First-principles data

| formula | space group | method | formation energy [eV/atom] |
|---|---|---|---|
| tellurium chloropentafluoride | P1, no. 1 | r2SCAN+D4 | -1.93 |
| GdAu | Cmcm, no. 63 | DFT-r2SCAN | -0.85 |